DFT results

* gaseous ScCl3(NMe3), name: trichloro(trimethylamine)scandium: ωB97M-V//ωB97X-D3(BJ) Cl 3p character of the orbital vacated on vertical ionization 99 %, RMS radius of the orbital vacated by vertical ionization 2.5 Å
* gaseous VCl3(NMe2), name: trichloro(dimethylamido)vanadium: ωB97M-V//ωB97X-D3(BJ) (remark: spin-contaminated) Cl 3p character of the orbital vacated on vertical ionization 20 %
* gaseous MoCl5(OSiMe3), name: pentachloro(trimethylsiloxo)molybdenum: ωB97M-V//ωB97X-D3(BJ) Cl 3p character of the orbital vacated on vertical ionization 98 %, RMS radius of the orbital vacated by vertical ionization 2.1 Å
* gaseous LaCl3(CO), name: carbonyltrichlorolanthanum: ωB97M-V//ωB97X-D3(BJ) Cl 3p character of the orbital vacated on vertical ionization 96 %, RMS radius of the orbital vacated by vertical ionization 2.7 Å